Within HSE06-D3(BJ)//r²SCAN+rVV10, the reaction O-[C3H9Si]* + HfCpCl3 → O-Hf(C5H5)Cl2* + [C3H9Si]Cl (HfCpCl3 = trichloro(cyclopentadienyl)hafnium) at a full inhibitor layer of (dimethylamino)trimethylsilane (bound by SiMe3(NMe2) + H* → SiC3H9* + C2H7N; 2.8 per nm²) on amorphous SiO2 surface with an OH density of 4.1 nm⁻² (A = 1.45 nm² per cell) (remark: not checked against measurements; one patch of a glass that a learned potential made; the slab has a lower form) is found to have a transition-state energy relative to the separated reactants of 1.40 eV, an energy barrier with respect to the adsorbed state of 2.05 eV, an energy of the adsorbed products relative to the separated reactants of 0.03 eV and a ΔE_rxn (separated reactants → separated products) of 0.20 eV.
Within optB88-vdW//r²SCAN+rVV10, the reaction [C5H7O2]* + Hf(OiPr)4 → OiPr* + [C5H7O2]Hf(OiPr)3 (Hf(OiPr)4 = tetraisopropoxohafnium) at a full inhibitor layer of acetylacetone (enol) (bound by Hacac + NH2* → C5H7O2* + NH3; 3.4 per nm²) on amorphous Si3N4 with 4.3 NH2 and 4.3 NH per nm² (1.16 nm² cell) (remark: not checked against measurements; from a constrained structure, not a true saddle; its edge-sharing tetrahedra may be unusually reactive; one patch of a glass that a learned potential made; the slab has a lower form) is found to have a transition-state energy relative to the separated reactants of 4.04 eV.
The reaction HfCpCl3 → C5H4Cl3Hf* + H* (by C-H scission; HfCpCl3 = trichloro(cyclopentadienyl)hafnium) at a full inhibitor layer of bis(dimethylamino)dimethylsilane (bound by SiMe2(NMe2)2 → SiC4H12N* + C2H6N*; 1.3 per nm²) on bare W(110) (1.48 nm² cell) was studied in optB88-vdW//r²SCAN+rVV10 (remark: not checked against measurements; the inhibitors move aside, over an unknown barrier), where its transition-state energy relative to the separated reactants equals 0.86 eV, its energy barrier with respect to the adsorbed state equals 1.53 eV, its shift of the transition-state energy by the inhibitor, inhibited less uninhibited surface, each at its best site equals 3.06 eV and its energy of the adsorbed products relative to the separated reactants equals 0.09 eV.
Within rev-vdW-DF2//r²SCAN+rVV10, the reaction O-H* + Mo(MeCp)(CO)2(NO) → O-Mo(CO)2(NO)* + MeCpH (Mo(MeCp)(CO)2(NO) = dicarbonyl(methylcyclopentadienyl)(nitrosyl)molybdenum) at a full inhibitor layer of acetylacetone (enol) (bound by Hacac + OH* → C5H7O2* + H2O; 3.6 per nm²), less one molecule per cell, on amorphous Al2O3 surface with an OH density of 7.2 nm⁻² (A = 1.11 nm² per cell) (remark: not checked against measurements; one patch of a glass that a learned potential made; the slab has a lower form) is found to have a transition-state energy relative to the separated reactants of 1.45 eV, an energy barrier with respect to the adsorbed state of 2.03 eV, a shift of the transition-state energy by the inhibitor, inhibited less uninhibited surface, each at its best site of 1.15 eV, an energy of the adsorbed products relative to the separated reactants of 0.90 eV and a ΔE_rxn (separated reactants → separated products) of 0.80 eV.
Within rev-vdW-DF2//r²SCAN+rVV10, the reaction Ta(NMe2)5 → Ta(NMe2)4* + NMe2* (Ta(NMe2)5 = pentakis(dimethylamido)tantalum) at a full inhibitor layer of (dimethylamino)trimethylsilane (bound by SiMe3(NMe2) → SiC5H14N* + ½ H2; 1.9 per nm²), less one molecule per cell, on pristine Ru(0001) (A = 1.57 nm² per cell) (remark: not checked against measurements; an unconfirmed saddle) is found to have a transition-state energy relative to the separated reactants of -0.13 eV, an energy barrier with respect to the adsorbed state of 1.03 eV and a shift of the transition-state energy by the inhibitor, inhibited less uninhibited surface, each at its best site of 1.46 eV.
Within HSE06-D3(BJ)//r²SCAN+rVV10, the reaction Hf(NEtMe)4 → HfC12H32N4(H)* (in which the surface's O-H bond parts, with what it took from the surface in brackets; Hf(NEtMe)4 = tetrakis(ethylmethylamido)hafnium) at a full inhibitor layer of butanethiol (bound by BuSH + OH* → C4H9S* + H2O; 3.3 per nm²), less one molecule per cell, on amorphous HfO2 surface with an OH density of 6.7 nm⁻² (A = 1.19 nm² per cell) (remark: not checked against measurements; from a constrained structure, not a true saddle; one patch of a glass that a learned potential made) is found to have a transition-state energy relative to the separated reactants of -1.04 eV, an energy barrier with respect to the adsorbed state of 0.20 eV and a shift of the transition-state energy by the inhibitor, inhibited less uninhibited surface, each at its best site of 0.71 eV.